Calculated properties

- Rb2LaAgI6 (P-3m1): r2SCAN+D4 formation enthalpy -1.6 eV/atom
- La1 Na1 Te2 (R3m, no. 160): r2SCAN formation enthalpy -1.6 eV/atom
- K2 Mg2 Sn1 Te4 (C2/m, no. 12): HSE06 formation enthalpy -0.9 eV/atom
- Mn2IrGe (P4/mmm): r2SCAN formation enthalpy -0.3 eV/atom